First-principles data

With r²SCAN+rVV10, we obtain for one strontium atom on a suspended hexagonal BN single layer with a four-atom nanopore centred on a missing N site, its three neighbours also missing (remark: not checked against measurements; leaving the opening costs more) a ΔE‡ for passage through the sheet, relative to the landing site of 0.00 eV and an out-of-plane migration barrier through the layer, starting at the deepest site of 0.11 eV.
Calculations on one In atom on free-standing pristine monolayer 1T-ZrS2 with HSE06+rVV10 on r²SCAN+rVV10 geometries (remark: not checked against measurements; may not be converged) yield a ΔE‡ for passage through the sheet, relative to the landing site of 5.19 eV.
Calculations on one Fe atom on a free-standing graphene membrane with a N-substituted one-ring nanopore (6 C atoms missing, 6 rim atoms replaced by N) with r²SCAN+rVV10 (remark: not checked against measurements; the atom falls into the opening, which then holds it; leaving the opening costs more) yield a ΔE‡ for passage through the sheet, relative to the landing site of 0.00 eV.
With r²SCAN+rVV10, we obtain for one Ni atom on free-standing monolayer h-BN with a Stone-Wales defect (remark: not checked against measurements; the atom heals the defect) an E_b(top→bottom) through the sheet, referenced to the landing site of 0.86 eV and a permeation barrier through the sheet from the lower side, relative to the adsorption site where the atom lands of 1.22 eV.
With r²SCAN+rVV10, we obtain for single Al atom on freestanding monolayer h-BN with one N vacancy (remark: not checked against measurements) an E_b(top→bottom) through the sheet, referenced to the landing site of 2.49 eV and a permeation barrier through the sheet from the lower side, relative to the adsorption site where the atom lands of 2.49 eV.
Calculations on one Ni atom on free-standing monolayer 1H-MoS2 with two neighbouring empty S columns with RPBE on r²SCAN+rVV10 geometries (remark: not checked against measurements) yield a ΔE‡ for passage through the sheet, relative to the landing site of 1.78 eV.
With RPBE on r²SCAN+rVV10 geometries, we obtain for single Zn atom on free-standing ML 1H-MoS2 with one empty S column (remark: not checked against measurements; assumes that the spin changes freely) a ΔE‡ for passage through the sheet, relative to the landing site of 3.04 eV.
Calculations on a single Fe atom adsorbed on unsupported monolayer h-BN with an O-substituted B vacancy (3 rim sites occupied by O) with RPBE on r²SCAN+rVV10 geometries (remark: not checked against measurements; assumes that the spin changes freely) yield a ΔE‡ for passage through the sheet, relative to the landing site of 1.76 eV.
Calculations on one Ca atom on a free-standing graphene membrane with a H-terminated nanopore made by removing one six-membered ring, with 6 rim atoms bearing one H each with rev-vdW-DF2 on r²SCAN+rVV10 geometries (remark: not checked against measurements) yield a ΔE‡ for passage through the sheet, relative to the landing site of 1.51 eV.
With HSE06+rVV10 on r²SCAN+rVV10 geometries, we obtain for a single Na adatom on free-standing graphene containing a reconstructed V2(555-777) divacancy (remark: not checked against measurements) a ΔE‡ for passage through the sheet, relative to the landing site of 9.05 eV.
Calculations on single Zn adatom on a free-standing pristine 1H-WS2 monolayer with RPBE on r²SCAN+rVV10 geometries (remark: not checked against measurements) yield a ΔE‡ for passage through the sheet, relative to the landing site of 7.26 eV.
Calculations on single Ta atom on free-standing ML 1H-NbS2 with one empty S column with RPBE on rev-vdW-DF2 geometries (remark: not checked against measurements; a trap on the path costs more to leave) yield a ΔE‡ for passage through the sheet, relative to the landing site of 1.28 eV.
With HSE06+rVV10 on r²SCAN+rVV10 geometries, we obtain for single Ca adatom on a free-standing pristine 1H-WS2 monolayer (remark: not checked against measurements; assumes that the spin changes freely) a ΔE‡ for passage through the sheet, relative to the landing site of 7.23 eV.
Calculations on K single atom on pristine 1T-phase ZrS2 monolayer, free-standing with HSE06+rVV10 on r²SCAN+rVV10 geometries (remark: not checked against measurements; may not be converged) yield a ΔE‡ for passage through the sheet, relative to the landing site of 6.39 eV.
Calculations on single Rh atom on freestanding 1H-MoS2 monolayer with two adjacent S column vacancies (four S atoms missing) with r²SCAN+rVV10 (remark: not checked against measurements; leaving the opening costs more) yield a ΔE‡ for passage through the sheet, relative to the landing site of 1.50 eV.
With rev-vdW-DF2 on r²SCAN+rVV10 geometries, we obtain for one Ti atom on free-standing graphene with a divacancy whose 4 rim atoms are replaced by N and O in turn (remark: not checked against measurements; leaving the opening costs more) a ΔE‡ for passage through the sheet, relative to the landing site of 0.37 eV.